At the binary-encounter-Bethe (BEB) theory on G0W0 levels//ωB97X-D3(BJ) level, gaseous HfF4(OMe2) (name: (dimethyl ether)tetrafluorohafnium) (remark: not checked against measurements) shows a total electron-impact ionization cross section at the peak of 15.6 Å² and an electron energy at which the ionization cross section peaks of 100 eV.

According to binary-encounter-Bethe (BEB) theory on G0W0 levels//ωB97X-D3(BJ), gaseous MnI(CO)4 (name: tetracarbonyliodomanganese) (remark: not checked against measurements) has a total electron-impact ionization cross section at the peak of 20.4 Å² and an electron energy at which the ionization cross section peaks of 86 eV.

According to binary-encounter-Bethe (BEB) theory on G0W0 levels//ωB97X-D3(BJ), gaseous MoCp(CO)3 (name: tricarbonyl(cyclopentadienyl)molybdenum) (remark: not checked against measurements) has a total electron-impact ionization cross section at the peak of 26.8 Å² and an electron energy at which the ionization cross section peaks of 78 eV.

At the binary-encounter-Bethe (BEB) theory on Hartree-Fock orbitals with an ωB97M-V threshold level, gaseous GeCl(OH)3 (name: chlorotrihydroxygermane) (remark: this method missed its lab check) shows a total electron-impact ionization cross section at the peak of 10.5 Å².

According to binary-encounter-Bethe (BEB) theory on G0W0 levels//ωB97X-D3(BJ), gaseous In(AsH3) (name: (arsine)indium) (remark: this method missed its lab check) has a total electron-impact ionization cross section at the peak of 11.4 Å².

According to binary-encounter-Bethe (BEB) theory on G0W0 levels//ωB97X-D3(BJ), gaseous NH2OH (name: hydroxylamine) (remark: this method missed its lab check) has a total electron-impact ionization cross section at the peak of 4.86 Å².

According to binary-encounter-Bethe (BEB) theory on G0W0 levels//ωB97X-D3(BJ), gaseous TeH(SiMe3) (name: hydrido(trimethylsilyl)tellurium) (remark: this method missed its lab check) has a total electron-impact ionization cross section at the peak of 19.5 Å².

According to binary-encounter-Bethe (BEB) theory on Hartree-Fock orbitals with an ωB97M-V threshold, gaseous ICN (name: cyanogen iodide) (remark: this method missed its lab check) has a total electron-impact ionization cross section at the peak of 7.55 Å².

At the binary-encounter-Bethe (BEB) theory on G0W0 levels//ωB97X-D3(BJ) level, gaseous MoO2I2 (name: diiododioxomolybdenum) (remark: not checked against measurements) shows a total electron-impact ionization cross section at the peak of 17.3 Å² and an electron energy at which the ionization cross section peaks of 67 eV.

According to binary-encounter-Bethe (BEB) theory on G0W0 levels//ωB97X-D3(BJ), gaseous Pt(OH) (name: hydroxoplatinum) (remark: not checked against measurements) has a total electron-impact ionization cross section at the peak of 9.82 Å² and an electron energy at which the ionization cross section peaks of 75 eV.

According to binary-encounter-Bethe (BEB) theory on G0W0 levels//ωB97X-D3(BJ), gaseous W(O)H2 (name: dihydridooxotungsten) (remark: not checked against measurements) has a total electron-impact ionization cross section at the peak of 7.75 Å² and an electron energy at which the ionization cross section peaks of 73 eV.

According to binary-encounter-Bethe (BEB) theory on Hartree-Fock orbitals with an ωB97M-V threshold, gaseous Fe(OAc)3 (name: tris(acetato)iron) (remark: not checked against measurements) has a total electron-impact ionization cross section at the peak of 22.3 Å² and an electron energy at which the ionization cross section peaks of 94 eV.